Simulation summary

| formula | case | functional | remark | initial-state oxygen 1s core-electron binding energy minus its mean value in the film without defects [eV] | initial-state chemical shift of the O 1s XPS binding energy from the same atom's defect-free value [eV] |
|---|---|---|---|---|---|
| low-density a-InGaZnO4 (ρ = 5.53 g/cm³) | O atom (bonded to 1 In and 2 Ga; 3.13 Å from the defect) at an O vacancy (charge +2; the missing O was bonded to 1 Ga and 2 Zn; nearest metals Zn at 2.3 Å, Ga at 2.3 Å, Ga at 3.0 Å, Zn at 3.2 Å and Ga at 3.8 Å) | DFT (r2SCAN) | not checked against measurements; a learned potential made the glass; includes a lasting rearrangement of the glass; without the cell's charged background, about 0.2 eV higher per unit of positive charge; with the core hole its sign may differ | -0.04 | 0.10 |